(111)-oriented BaF2 surface, reaction Ba* + 2 F* + CH4(g) → Ba vacancy + BaF(CH3)(g) + HF(g) at a top Ba atom (originally bonded to 7 F), 1.48 nm² slab cell
functional: RPBE//r2SCAN+rVV10
remark: r2SCAN+rVV10 missed its lab check on which materials etch
overall reaction energy per atom removed: 7.09 eV

Rh(111) (clean surface), ordered monolayer of the thiol C12H26S (R-SH → RS* + ½ H2, R = dodecyl), Γ = 5.36 molecules nm⁻², 1/cell
functional: optB88-vdW on rev-vdW-DF2 geometries
remark: this kind of calculation missed its lab check; such changes were mostly too negative; noisy by about 0.05 eV
change in work function on coating: -1.96 eV

gaseous LaCl3(AsH3)⁺, doublet, cation of: (arsine)trichlorolanthanum
functional: ωB97X-D3(BJ)
Hirshfeld charge on the La atom: 1.02 e
Hirshfeld charge on each Cl atom: -0.20 e
Hirshfeld charge on the arsine ligand: 0.56 e
Hirshfeld spin population on the La atom: 0.02
Hirshfeld spin population on each Cl atom: 0.12
Hirshfeld spin population on the arsine ligand: 0.61

SiH2Br2* dissociation to SiH2Br* + Br* over the hexagonal MoSi2(10-11) surface with Si termination
functional: harmonic transition-state theory on optB88-vdW//rev-vdW-DF2
remark: the same calculation in rev-vdW-DF2 missed its lab check on barriers; the saddle is mainly another motion than the bond's breaking; further bonds break past the saddle
log10 of the forward rate constant in s⁻¹ (200 °C): 9.2
log10 of the forward rate constant in s⁻¹ (300 °C): 9.6
log10 of the forward rate constant in s⁻¹ (400 °C): 10.0
log10 of the reaction probability per collision from the gas (300 °C): -2.0

amorphous In-Ga-Zn oxide (In:Ga:Zn = 2:2:1), Zn atom (bonded to 5 O; 2.79 Å from the defect) at interstitial H (charge +1; as a hydroxyl; nearest metals Zn at 2.4 Å, In at 2.6 Å, In at 2.7 Å, Zn at 2.8 Å and Ga at 2.9 Å)
functional: LAK on r2SCAN geometries
remark: such values missed their lab check; a learned potential made the glass
quadrupole coupling C_Q of ⁶⁷Zn: -14.3 MHz

cyclo[C(CHCH)CHCHCHCHCH]* + O* → cyclo[C(CHCH)CCHCHCHCH]* + OH* on Ru(10-15)
functional: optB88-vdW//rev-vdW-DF2
remark: the same calculation in rev-vdW-DF2 missed its lab check
activation barrier from the separately adsorbed reactants: 1.78 eV

3R-moly disulfide, In_Mo center, chemical potentials referenced to the elemental phases
functional: HSE
remark: a hybrid suits this metal reservoir poorly; not checked against measurements
formation energy with Fermi level in mid gap: 5.17 eV
most stable charge with Fermi level in mid gap: -1 e
formation energy with Fermi level at valence band top (charge 0): 5.49 eV
formation energy with Fermi level at valence band top (charge -1): 5.84 eV
formation energy with Fermi level at valence band top (charge -2): 6.65 eV
formation energy with Fermi level at valence band top (charge -3): 7.91 eV

(111) twin boundary in monoclinic HfO2
functional: GGA-PBEsol
remark: from thin grains and few k-points, so it can be tenths of an eV off; the two grains' band edges are offset, which narrows the gap
highest occupied level relative to the bulk valence band maximum: 0.21 eV
lowest empty level relative to the bulk conduction band minimum: 0.20 eV

gas-phase reaction Ru(thd)2(CO)2 + NH3 → Ru(NH2)(thd)(CO)2 + Hthd, thd: 2,2,6,6-tetramethyl-3,5-heptanedionato
functional: PBE0-D3(BJ)
magnitude of the transition state's imaginary frequency: 162 cm-1
N-H distance in the transition state (breaking bond): 1.747 Å
Ru-O distance in the transition state (breaking bond): 2.230 Å
O-H distance in the transition state (forming bond): 1.032 Å
Ru-N distance in the transition state (forming bond): 2.040 Å

added Cu atom in a-La2Hf2O7, in charge state +1, mean value across supercells
functional: r²SCAN
remark: not checked against measurements; a learned potential made the glass
barrier to migrate 10 Å from its lowest site: 1.72 eV

ZrO2 with the monoclinic P21/c structure and dual cation substitution by Y (6.25%) and Nb (6.25%), Zr28Y2Nb2O64 SQS supercell, one configuration, matched to the polar phase's (001) plane at -2% biaxial strain, own lowest-energy orientation
functional: r2SCAN+rVV10
remark: not checked against measurements
theoretical band gap (counting any defect levels): 3.7 eV

Mn at the Rh(111)/3C-SiC(111) coincidence interface with Si-terminated SiC, one solute per 0.75 nm² of interface, lattice-matched at 4:3 surface cells with a 30° twist, mismatch strain of 0.7% and 0.7% taken up by SiC
functional: r²SCAN
remark: not checked against measurements; an idealized interface, with no sites tried inside the SiC; the conductor would break within itself first
free-surface segregation energy from a substitutional site in bulk Rh (negative if bound) (solute on the Rh fracture surface): -0.31 eV

the reaction Ir(MeCp)(cod)* → Ir(cyclo[C(CH2)CHCHCHCH])(cod)* + H* on Ir(111) precovered with 1.2 (MeCp) per nm², 1.61 nm² cell, cod: 1,5-cyclooctadiene
functional: harmonic transition-state theory on optB88-vdW//rev-vdW-DF2
remark: the same calculation in rev-vdW-DF2 missed its lab check on clean surfaces' barriers; may be too fast, as any rise to the separated fragments isn't counted
log10 of the forward rate constant in s⁻¹ (200 °C): 2.2
log10 of the forward rate constant in s⁻¹ (300 °C): 4.0
log10 of the forward rate constant in s⁻¹ (400 °C): 5.3

H-terminated Si(001)-(2×1) with a nearby top-layer P atom (one atom, nearest equivalent site not bonded to the reaction site), reaction H* + H* → H2(g) (recombinative desorption) at neighbouring atoms of two dimers in one row (Si-H and Si-H), no H bonded to P, surface unit cell of 2.36 nm²
functional: r2SCAN+rVV10
zero-point correction to the activation barrier: -0.10 eV
zero-point correction to the reaction energy (to the separated products): -0.16 eV

Mo(PhEt) adsorbed on Mo(321), PhEt: ethylbenzene
functional: rev-vdW-DF2
remark: this method missed its lab check
formation energy (against Mo(s), CH4(g) and H2(g)): 5.24 eV

gaseous In(OH)2, name: dihydroxoindium
functional: binary-encounter-Bethe (BEB) theory on Hartree-Fock orbitals with an ωB97M-V threshold
remark: not checked against measurements
peak total electron-impact ionization cross section: 7.48 Å²
electron energy at the peak of the ionization cross section: 92 eV

amorphous multicomponent oxide with In, Ga and Zn cations in a mole ratio of 5:1:6, Zn atom (bonded to 5 O; 2.52 Å from the defect) at interstitial H (charge -1; as a hydroxyl; nearest metals Zn at 2.4 Å, Zn at 2.5 Å, In at 2.6 Å, In at 2.6 Å and In at 3.1 Å)
functional: r²SCAN
remark: not checked against measurements; a learned potential made the glass; it may ionize in a larger cell; metals trap two of the electrons, and in HSE06 such forms are almost never as stable as charge +1; includes a lasting rearrangement of the glass; without the cell's charged background, about 0.2 eV higher per unit of positive charge; with the core hole its sign may differ
initial-state Zn 1s binding-energy shift (relative to its element's mean in the defect-free film): -0.22 eV
initial-state Zn 1s binding-energy shift (relative to the same atom without the defect): 0.05 eV

Si28B6P4O75 model of BPSG with three B and two P for every 14 Si, one triplet O2 molecule, at one cell's bottleneck, in a ring of 9 Si, 2 B and 11 O atoms, centred 2.05 Å from the nearest atom of the undisturbed glass, closest contact O to B 2.48 Å
functional: transition-state theory on r2SCAN+rVV10
remark: not checked against measurements; the glass is a bond-switching model; the search can miss sites where the gas takes an electron or reacts; uncertain by an order of magnitude or more; a real film may be far more permeable
log10 of the permeability in mol/(m s Pa) (that cell's, dilute gas, 25 °C): -27.6
log10 of the permeability in mol/(m s Pa) (that cell's, dilute gas, 200 °C): -22.9
log10 of the permeability in mol/(m s Pa) (that cell's, dilute gas, 400 °C): -20.4
log10 of the permeability in mol/(m s Pa) (that cell's, dilute gas, 900 °C): -17.9

a 4-atom Al cluster on monolayer WS2, lowest form found, unreacted with the surface
functional: HSE06+D3(BJ)//r2SCAN+rVV10
remark: the same calculation in r2SCAN+rVV10 missed its lab check; the program warned about an electronic state
binding energy per atom against isolated adatoms (positive if bound): 0.92 eV

Al (aluminium) [Fm-3m], (111) cleavage through a layer of substitutional Sb on Al sites, Sb areal density 3.63 nm⁻², i.e. 1 per 4 in-plane primitive cells, uncharged cell, interlayer spacing 2.30 Å at the cut
functional: r²SCAN
remark: not checked against measurements
relaxed work of separation (both faces together): 1.019 J/m²

amorphous multicomponent oxide with In, Ga and Zn cations in a mole ratio of 1:3:6, H atom (of a hydroxyl; nearest O at 1.005 and 1.65 Å; its O has Ga at 1.86 Å (which has 4 O), Zn at 1.91 Å (4 O)) at interstitial H (charge +1; as a hydroxyl; nearest metals Zn at 2.4 Å, Ga at 2.5 Å, Zn at 2.6 Å, Zn at 2.8 Å and Zn at 2.9 Å)
functional: r²SCAN
remark: such values missed their lab check, which had only other elements; a learned potential made the glass
quadrupole coupling C_Q of ²H: 0.181 MHz
field-gradient asymmetry η: 0.11

one F atom on free-standing monolayer h-BN with a divacancy, in the landing configuration
functional: r2SCAN+rVV10
remark: bonds of the sheet break open
distance from the sheet's mid-plane: 0.03 Å
Bader charge of F: -0.87 e
magnetic moment in the PAW sphere of F: 0.00 μB
shortest distance from the guest F to the sheet's B: 1.49 Å
largest displacement of an atom of the sheet: 0.36 Å
net spin moment: 1 μB

isolated B⁰–Mn⁰ atom pair, for the lowest-energy unrestricted determinant found
functional: scalar-relativistic r2SCAN
remark: spin-contaminated, so the true ground state's may differ
net number of unpaired spins (0.9 Å apart): 2
net number of unpaired spins (1.3 Å apart): 2
net number of unpaired spins (1.4 Å apart): 2
net number of unpaired spins (1.5 Å apart): 4
net number of unpaired spins (1.6 Å apart): 4

crystalline InGaZnO4 (R3m) at a substitutional Ce doping level of 3.1×10²¹/cm³ (In-site fraction 25%), Ga and Zn ordered into separate layers, periodic impurities in the neutral charge state, lattice vectors from r2SCAN before doping, SOC off
functional: LAK on r2SCAN geometries
remark: not checked against measurements; dopant states pin the Fermi level, so the carrier count is an estimate
Fermi level above the conduction band edge (undoped host with as many electrons in rigid bands): 0.650 eV
density of states at the Fermi level (undoped host with as many electrons in rigid bands): 1e+21 per eV per cm³